First-principles data

formula; case; theory; remark; Ru 3d5/2 CLS relative to the substrate component [eV]
bare RuAl(110); "surface Ru atom (bonded to 6 Al and 4 Ru, and to N of the adsorbate; 0.2 Å above the adsorbate-free surface's top heavy atom) beside intact adsorbed HNEtMe, coverage 1.00 per nm²"; RPBE ΔSCF on r2SCAN+rVV10 geometries; its lab check passed, but had no case like this; 0.17